| formula | space group | theory | result |
|---|---|---|---|
| Cl<sub>6</sub>K<sub>2</sub>TlU | C2/m, No. 12 | r2SCAN+U | saturation magnetization 0.10 T |
| CCuFeLa | P4/nmm, No. 129 | r2SCAN meta-GGA | mean atomic volume 15.2 Å³ per atom |
| AgO<sub>4</sub>Se | Pnma, No. 62 | r2SCAN meta-GGA | Néel temperature 175 K; mean-field ordering temperature 255 K; Curie–Weiss θ -242 K; energy span of the magnon dispersion 213 meV; maximum magnon velocity 110 km/s; lowest magnon velocity 47 km/s |
| GaIrS<sub>3</sub> | P2<sub>1</sub>/m, No. 11 | r2SCAN+rVV10 | rate of change of the band gap with pressure -23.7 meV/GPa; computed dE_g/d ln V 0.81 eV; computed change in the smallest direct energy gap per unit volumetric strain -0.07 eV; inverse volume compressibility 34.3 GPa |